Simulation summary

When Cu_Zn in wurtzite ZnO (ground-state configuration in each charge state) is calculated with DD-r2SCAN (remark: not checked against measurements), the relaxation volume (charge 0) is -0.1 Å³, the slope of the formation energy with tensile biaxial strain in the (001) plane (charge 0) is -17 meV/% and the slope of the formation energy with tensile strain under uniaxial stress along [100] (charge 0) is -5 meV/%.
We ran PBEsol on Sc_Ta in rock-salt TaC (remark: not checked against measurements) and found that its relaxation volume is 1.1 Å³, its slope of the formation energy with tensile biaxial strain in the (001) plane is -39 meV/% and its slope of the formation energy with tensile strain under uniaxial stress along [100] is -17 meV/%.
When Si_Al-V_Al in θ-Al2O3 (ground-state configuration in each charge state) is calculated with DD-r2SCAN (remark: not checked against measurements), the relaxation volume (charge -2, Fermi level at the valence band top) is -2.9 Å³, the relaxation volume (charge -2, Fermi level at the conduction band bottom) is -17.4 Å³, the slope of the formation energy with tensile biaxial strain in the (001) plane (charge -2, Fermi level at the valence band top) is 175 meV/% and the slope of the formation energy with tensile strain under uniaxial stress along [100] (charge -2, Fermi level at the valence band top) is -85 meV/%.
We ran r2SCAN on Ag_Ga in beta-Ga2O3 (space group C2/m, no. 12) (ground-state configuration in each charge state) (remark: not checked against measurements) and found that its relaxation volume (charge 0) is 7.3 Å³.
We ran r2SCAN on the V_N–H complex in ZrN (space group Fm-3m, no. 225) (H at a site neighboring 6 Zr) (remark: rough, from a coarse k-mesh) and found that its relaxation volume is 0.1 Å³.
We ran r2SCAN on S_i in W (space group Im-3m, no. 229) and found that its relaxation volume (216-site supercell) is 19.1 Å³, its distance from the defect atom to the nearest W atom is 2.12 Å and its Bader charge of the S defect atom is -1.39 e.
We ran r2SCAN on Pd on Al's site in theta-CuAl2 (space group I4/mcm) (remark: not checked against measurements) and found that its relaxation volume is -2.6 Å³, its slope of the formation energy with tensile biaxial strain in the (001) plane is -44 meV/% and its slope of the formation energy with tensile strain under uniaxial stress along [100] is -14 meV/%.
We ran HSE06 on Co_Si in 3C-SiC (space group F-43m, no. 216) (ground-state configuration in each charge state) (remark: not checked against measurements) and found that its relaxation volume (charge +1, Fermi level at the valence band top) is -0.7 Å³, its relaxation volume (charge +1, Fermi level at the conduction band bottom) is -1.1 Å³, its slope of the formation energy with tensile biaxial strain in the (001) plane (charge +1, Fermi level at the valence band top) is 14 meV/% and its slope of the formation energy with tensile strain under uniaxial stress along [110] (charge +1, Fermi level at the valence band top) is 7 meV/%.
We ran r2SCAN on B_Al-N_i in wurtzite AlN (ground-state configuration in each charge state) (remark: the spin is unsure; not checked against measurements) and found that its relaxation volume (charge +1, Fermi level at the valence band top) is 1.4 Å³, its relaxation volume (charge +1, Fermi level at the conduction band bottom) is 8.2 Å³, its slope of the formation energy with tensile biaxial strain in the (001) plane (charge +1, Fermi level at the valence band top) is 12 meV/%, its slope of the formation energy with tensile strain under uniaxial stress along [100] (charge +1, Fermi level at the valence band top, minimum over orientations) is -40 meV/% and its slope of the formation energy with tensile strain under uniaxial stress along [100] (charge +1, Fermi level at the valence band top, maximum over orientations) is 92 meV/%.
We ran r2SCAN on Pt_Si in ZrSi2 (space group Cmcm, no. 63) (Wyckoff 4c site of Si, shortest interatomic distance 2.60 Å (to Si)) and found that its relaxation volume (216-site supercell) is 1.7 Å³, its distance from the defect atom to the nearest Si atom is 2.53 Å and its Bader charge of the Pt defect atom is -1.34 e.
We ran DD-r2SCAN on Ge on P's site in zinc-blende GaP (space group F-43m) (in its lowest form at each charge) (remark: not checked against measurements) and found that its relaxation volume (charge -1, Fermi level at the valence band top) is 5.6 Å³, its relaxation volume (charge -1, Fermi level at the conduction band bottom) is 8.5 Å³, its slope of the formation energy with tensile biaxial strain in the (001) plane (charge -1, Fermi level at the valence band top) is -37 meV/% and its slope of the formation energy with tensile strain under uniaxial stress along [110] (charge -1, Fermi level at the valence band top) is -18 meV/%.
We ran r2SCAN on Cd_Nb in Nb (space group Im-3m, no. 229) and found that its relaxation volume (216-site supercell) is 1.8 Å³, its distance from the defect atom to the nearest Nb atom is 2.94 Å and its Bader charge of the Cd defect atom is -0.80 e.
When Co_Ru in hexagonal close-packed Ru is calculated with RPBE (remark: the same calculation in PBEsol missed its lab check), the relaxation volume is -2.8 Å³, the slope of the formation energy with tensile biaxial strain in the (001) plane is 74 meV/% and the slope of the formation energy with tensile strain under uniaxial stress along [100] is 28 meV/%.
We ran HSEsol on V_Mg-V_Mg in B1 MgO (ground-state configuration in each charge state) (remark: the pair may not be bound; not checked against measurements) and found that its relaxation volume (charge -3, Fermi level at the valence band top) is 10.2 Å³ and its relaxation volume (charge -3, Fermi level at the conduction band bottom) is -20.3 Å³.
We ran r2SCAN on W on Nb's site in Al3Nb (space group I4/mmm) (D022 structure) and found that its relaxation volume (256-site supercell) is -4.8 Å³, its distance from the defect atom to the nearest Al atom is 2.70 Å and its Bader charge of the W defect atom is -3.11 e.
We ran r2SCAN on Be_i in ferroelectric orthorhombic HfO2 (ground-state configuration along the migration path) (remark: not checked against measurements) and found that its relaxation volume (charge +2, Fermi level at the valence band top) is 4.4 Å³ and its relaxation volume (charge +2, Fermi level at the conduction band bottom) is 8.0 Å³.
When H_i-O_i in c-In2O3 (ground-state configuration in each charge state) is calculated with DD-r2SCAN (remark: not checked against measurements), the relaxation volume (charge -1, Fermi level at the valence band top) is 11.5 Å³, the relaxation volume (charge -1, Fermi level at the conduction band bottom) is 5.8 Å³, the slope of the formation energy with tensile biaxial strain in the (001) plane (charge -1, Fermi level at the valence band top) is -132 meV/%, the slope of the formation energy with tensile strain under uniaxial stress along [110] (charge -1, Fermi level at the valence band top, minimum over orientations) is -80 meV/% and the slope of the formation energy with tensile strain under uniaxial stress along [110] (charge -1, Fermi level at the valence band top, maximum over orientations) is -11 meV/%.
When off-center Cl on the Al site in Al3Cu2 (space group P-3m1, no. 164) (Al 2d site) is calculated with r2SCAN, the relaxation volume (180-site supercell) is 12.5 Å³, the distance from the defect atom to the nearest Cu atom is 2.25 Å, the displacement of the Cl defect atom from the center of its site is 0.87 Å and the Bader charge of the Cl defect atom is -0.91 e.
We ran DD-r2SCAN on Ni_i in zinc-blende SiGe (space group F-43m, no. 216) (atomically ordered alloy, global-minimum geometry for each charge state q) (remark: not checked against measurements) and found that its relaxation volume (charge 0) is 5.5 Å³, its slope of the formation energy with tensile biaxial strain in the (001) plane (charge 0) is -39 meV/%, its slope of the formation energy with tensile strain under uniaxial stress along [110] (charge 0, minimum over orientations) is -28 meV/% and its slope of the formation energy with tensile strain under uniaxial stress along [110] (charge 0, maximum over orientations) is -10 meV/%.
When P_i in ZB InP (ground-state configuration in each charge state) is calculated with r2SCAN, the relaxation volume (charge -1, Fermi level at the valence band top) is 23.8 Å³, the relaxation volume (charge -1, Fermi level at the conduction band bottom) is 10.1 Å³, the slope of the formation energy with tensile biaxial strain in the (001) plane (charge -1, Fermi level at the valence band top, minimum over orientations) is -159 meV/%, the slope of the formation energy with tensile biaxial strain in the (001) plane (charge -1, Fermi level at the valence band top, maximum over orientations) is -24 meV/%, the slope of the formation energy with tensile strain under uniaxial stress along [110] (charge -1, Fermi level at the valence band top, minimum over orientations) is -79 meV/% and the slope of the formation energy with tensile strain under uniaxial stress along [110] (charge -1, Fermi level at the valence band top, maximum over orientations) is -12 meV/%.
We ran r2SCAN on Pt_V in VSi2 (space group P6_222, no. 180) and found that its relaxation volume (243-site supercell) is 3.2 Å³, its distance from the defect atom to the nearest Si atom is 2.57 Å and its Bader charge of the Pt defect atom is -1.30 e.
When B_i in quartz (SiO2) (space group P3_221, no. 154) (ground-state configuration along the migration path) is calculated with HSE06 (remark: a rival form or path lies close; not checked against measurements), the relaxation volume (charge +3, Fermi level at the valence band top) is -12.1 Å³ and the relaxation volume (charge +3, Fermi level at the conduction band bottom) is 38.4 Å³.
We ran DD-r2SCAN on P_N-V_N in wurtzite GaN (space group P6_3mc, no. 186) (ground-state configuration along the migration path) (remark: a rival form or path lies close; not checked against measurements) and found that its relaxation volume (charge +1, Fermi level at the valence band top) is 12.9 Å³ and its relaxation volume (charge +1, Fermi level at the conduction band bottom) is 18.9 Å³.
When Li_i in zinc-blende AlAs (space group F-43m, no. 216) (ground-state configuration along the migration path) is calculated with HSE06 (remark: not checked against measurements), the relaxation volume (charge +1, Fermi level at the valence band top) is 6.6 Å³ and the relaxation volume (charge +1, Fermi level at the conduction band bottom) is 3.2 Å³.